{"compound": "Ti2TaC3", "space_group": "Pnma", "method": "the RPA on the bulk modulus (on r2SCAN's orbitals)", "bulk modulus K calculated within the RPA [GPa]": 312}
{"compound": "orthorhombic Al1 Sc1 Se3", "space_group": "Pnma", "method": "the learned potential PET-MAD, at its own relaxed structure and not DFT's", "MLIP-relaxed volume [Å³/atom]": 26.47, "MLIP formation energy (MLIP-relaxed structures) [eV atom⁻¹]": -1.507, "MLIP energy above competing phases (MLIP-relaxed structures) [meV atom⁻¹]": -9}
{"compound": "ZrNbAl", "space_group": "P4/nmm", "method": "r2SCAN", "formation energy [eV atom⁻¹]": -0.26}
{"compound": "cubic O4 Si1 V2", "space_group": "Fd-3m", "system": "gap: own, wavelength: 589, thickness: 500", "method": "r2SCAN+U with independent particles and r2SCAN+U's gap, at long wavelengths", "n(0) (IPA)": 2.12, "long-wavelength birefringence in the independent-particle approximation": 0.012}
{"compound": "monoclinic La1 Mg2 O6 Ta1", "space_group": "P2_1", "method": "r2SCAN", "formation energy [eV atom⁻¹]": -3.22}
{"compound": "cubic Mg1 Se1", "space_group": "P-43m", "method": "r2SCAN+rVV10", "shear elastic modulus [GPa]": 15, "modulus of elasticity [GPa]": 38}
{"compound": "rhombohedral Mo2 N4 Zn3", "space_group": "R-3m", "method": "r2SCAN", "crystal density [g cm⁻³]": 7.23, "energy above the convex hull of competing phases [meV atom⁻¹]": 98, "E_coh per atom [eV atom⁻¹]": 4.16, "DOS at the Fermi level [per eV per atom]": 0.14}
{"compound": "Ta3O", "space_group": "R-3c", "method": "r2SCAN", "cell volume per atom [Å³/atom]": 14.7}